Formula  Space group  Case  Theory  Remark  E$_{form}$ [eV]
InGaAlN$_3$  P3m1  Al$_{Ga}$ (q = 0) (site 1 of 2), relative to the pure elements, supercell of 36 atoms  DFT-PBE  doubtful: it includes the strain energy of another functional's geometry  -1.87